Calculated properties

crystal & symmetry & system & functional & remark & result & observed \\
\hline
Ru11TcO47Br & P1 & - & optB86b-vdW & - & mass per unit volume 3.50 g/cc; E_compound − E_competing phases 27 meV per atom & - \\
Ni7O8 & Fm-3m & (100) surface & DFT-r2SCAN & may be polar & surface energy per unit area 1.20 J/m2 & - \\
Zn5O4S & I-4 & - & DFT-r2SCAN & - & formation energy -1.46 eV/atom & - \\
CuMgBeAlS4 & #82 & - & DFT-r2SCAN & - & electron density-of-states effective mass 0.44 m_e; valence-band DOS effective mass 7.58 m_e; closest approach in energy of the next band to the lowest conduction band in the vicinity of the CBM 0.56 eV; smallest principal value of the conduction-band effective mass tensor 0.37 m_e; electron effective mass in the heaviest direction 0.63 m_e; energy separation between the CBM and the opposite-spin conduction band edge 0.00 eV & - \\
Hf8Ti25Si15 & #97 & - & DFT-r2SCAN & - & formation energy -0.62 eV/atom & - \\
Be4ThN4 & #97 & - & DFT-r2SCAN & - & mass per unit volume 5.37 g/cc; atomization energy per atom 5.54 eV/atom & - \\
Pb2O3 (lead sesquioxide) & #148 & - & DFT-HSE06 & - & formation energy -0.88 eV/atom & Pb2O3 (P21/c): formation enthalpy = -491.7 kJ/mol (298 K) \\
CeY2Nb3O12 & C2/c & - & DFT-HSE06 & - & calculated bandgap energy 2.73 eV & - \\
Cu3Cd2Ga & #213 & - & DFT-r2SCAN & - & elastic shear modulus 57 GPa; elastic modulus 147 GPa & - \\
Cs18O5Te3 & #11 & - & DFT-r2SCAN & - & formation energy -1.09 eV/atom & - \\
Y5Ru2O12 & #12 & - & DFT-r2SCAN & - & bulk elastic modulus 167 GPa & - \\
KHf20HTe8 & #6 & - & DFT-r2SCAN & - & formation energy -0.50 eV/atom & - \\